Calculated properties

crystal  case  theory  remark  E_rem, lowest value among the sites found, any ligands sourced from the surface [eV]
initially bare bixbyite Y2O3(111), after adsorbing 1.5 HBr per nm²  removal of one surface atom as H2O(g), 1.94 nm² cell  HSE06//r2SCAN+rVV10  not checked against measurements; an upper bound  3.20
HF-adsorbed fluorinated m-HfO2(-111) (rearranged, with surface F, 4.6 HF/nm²)  removal of one surface atom as H2O(g), lateral cell area of 1.31 nm²  HSE06//r2SCAN+rVV10  not checked against measurements; a rebuilt layer, which a real surface needn't reach; an upper bound  0.93
4H-SiC(11-20), clean before adsorbing 29.8 H nm⁻²  removal of one surface atom as CH4(g), lateral cell area of 1.07 nm²  r2SCAN+rVV10  not checked against measurements; a rebuilt layer, which a real surface needn't reach; an upper bound  2.31
initially bare GaAs(110), after adsorbing 13.3 Cl per nm²  removal of one surface atom as GaCl3(g), 1.35 nm² cell  HSE06//r2SCAN+rVV10  not checked against measurements; a rebuilt layer, which a real surface needn't reach; an upper bound  0.27
otherwise clean, siloxane-terminated (0001) surface of α-quartz SiO2 at an adsorbed HCl coverage of 7.0 nm⁻²  removal of one surface atom as SiCl4(g), lateral cell area of 1.44 nm²  RPBE//r2SCAN+rVV10  not checked against measurements; a rebuilt layer, which a real surface needn't reach; an upper bound  1.25
initially bare Si(111), with adatoms and rest atoms (2×2), after adsorbing 7.8 HF per nm²  removal of one surface atom as SiF4(g), 1.53 nm² cell  rev-vdW-DF2//r2SCAN+rVV10  not checked against measurements; a rebuilt layer, which a real surface needn't reach; an upper bound  1.08
H-adsorbed Mo(100) (θ = 10.1 H/nm², initially adsorbate-free surface)  removal of one surface atom as Mo(g), lateral cell area of 0.79 nm²  rev-vdW-DF2//r2SCAN+rVV10  not checked against measurements; an upper bound; r2SCAN+rVV10's magnetism here may be an artefact  7.17
Ge(111), with one H on each top Ge atom, after adsorbing 2.4 O per nm²  removal of one surface atom as GeO(g), 1.25 nm² cell  HSE06//r2SCAN+rVV10  not checked against measurements; an upper bound  4.30